Calculated properties

## diamond cubic silicon, substitutional Au neighboring a F interstitial defect, charge -1, spin 1/2, about Cs symmetry, nucleus: Au with 3 Si at 2.34 to 2.43 Å and 1 F at 2.47 Å, part of the defect, 2.43 Å from the atom with the most spin
hybrid DFT (HSE06) results
remark: sensitive to the k-mesh
atomic spin population (Voronoi partitioning): 0.168 electrons
integrated s spin density inside the atomic PAW sphere: -0.004 electrons
integrated p spin density inside the atomic PAW sphere: 0.079 electrons
N_d↑ − N_d↓ in the atom's PAW sphere: 0.035 electrons